Calculated properties

Ga12 Ni1 O19 (P1) was studied in r2SCAN meta-GGA, where its formation enthalpy equals -2.01 eV per atom.
B4 Be1 S7 (C2) was studied in r2SCAN meta-GGA, where its formation enthalpy equals -0.55 eV per atom.
Pb6ZrO8 (P21/c) was studied in r2SCAN meta-GGA, where its formation enthalpy equals -1.70 eV per atom.
Bi2As (Imma) was studied in r²SCAN+rVV10, where its formation enthalpy equals 0.10 eV per atom.
MnSiP5 (Cm) was studied in r2SCAN meta-GGA, where its formation enthalpy equals -0.27 eV per atom.
Within r²SCANh, La4 O24 Pb4 Ti7 (P-3) is found to have a formation enthalpy of -3.09 eV per atom.
Within r²SCAN+rVV10, As1 Ga1 In1 Li1 Te2 (Imm2) is found to have a formation enthalpy of -0.59 eV per atom.
Ge2 O6 Sn1 (Pbcn) was studied in HSE06 hybrid DFT, where its formation enthalpy equals -1.65 eV per atom.
YThO2N (Ibca) was studied in r2SCAN meta-GGA, where its formation enthalpy equals -3.15 eV per atom.
Within r²SCAN+rVV10, As4 Ga2 Ge1 Hg1 (I-42m) is found to have a formation enthalpy of -0.20 eV per atom.
Within r²SCAN+rVV10, Al1 As4 Ge2 Li1 (I-4) is found to have a formation enthalpy of -0.30 eV per atom.
gugiaite (Ca2BeSi2O7) was studied in r2SCAN meta-GGA, where its formation enthalpy equals -3.24 eV per atom.
Within r2SCAN meta-GGA, Br1 F2 Ge1 H4 Si1 Y1 (P2/m) is found to have a formation enthalpy of -1.42 eV per atom.
Within r2SCAN meta-GGA, Cd2 Se8 Si3 (P-4) is found to have a formation enthalpy of -0.57 eV per atom.
Within r²SCAN+D4, Cl20 F1 Ge1 Nb9 O9 (Cm) is found to have a formation enthalpy of -2.05 eV per atom.
Within r²SCAN+rVV10, digold sulfide (P4/nmm) is found to have a formation enthalpy of 0.07 eV per atom.
Within r²SCAN+U, Cu3 Hf2 Na1 O6 (P6_3/mcm) is found to have a formation enthalpy of -2.38 eV per atom.
Bi1 Cs2 O6 V1 (P2_1/m) was studied in r2SCAN meta-GGA, where its formation enthalpy equals -1.81 eV per atom.
Within r2SCAN meta-GGA, C1 N2 Ti3 (Immm) is found to have a formation enthalpy of -1.66 eV per atom.
Ga1 Mo1 O2 (P2/c) was studied in r2SCAN meta-GGA, where its formation enthalpy equals -1.44 eV per atom.
Within r2SCAN meta-GGA, H4 K1 O5 Sb1 (P4/m) is found to have a formation enthalpy of -1.32 eV per atom.
Within r2SCAN meta-GGA, Br9 K3 Mg1 Ti1 (P6_3) is found to have a formation enthalpy of -1.72 eV per atom.
B4 Cr1 N1 O6 (P6_3mc) was studied in r²SCAN+U, where its formation enthalpy equals -2.41 eV per atom.
Within r2SCAN meta-GGA, lanthanum gadolinium oxide (Pnma) is found to have a formation enthalpy of -3.67 eV per atom.
Hf1 Mg1 N3 Ta1 (P-6m2) was studied in r2SCAN meta-GGA, where its formation enthalpy equals -1.50 eV per atom.
As6 Ca3 Fe5 Ga1 (P1) was studied in r2SCAN meta-GGA, where its formation enthalpy equals -0.55 eV per atom.
Al1 Ca1 O6 Sr1 V1 (F-43m) was studied in r2SCAN meta-GGA, where its formation enthalpy equals -3.10 eV per atom.
Within r²SCAN+rVV10, Li4 Mg1 P3 Y1 (R3m) is found to have a formation enthalpy of -1.05 eV per atom.
PbYMn2Te8 (Pmma) was studied in r²SCAN+rVV10, where its formation enthalpy equals -0.57 eV per atom.
As4 Br4 Cl2 F7 O1 Rb3 (P1) was studied in r2SCAN meta-GGA, where its formation enthalpy equals -1.81 eV per atom.
Sn7GeO16 (Immm) was studied in HSE06 hybrid DFT, where its formation enthalpy equals -1.67 eV per atom.
Within r2SCAN meta-GGA, lanthanum monosulphide (P6_3/mmc) is found to have a formation enthalpy of -2.24 eV per atom. When LaS (Fm-3m) is measured, the formation enthalpy is -456 kJ/mol (298 K).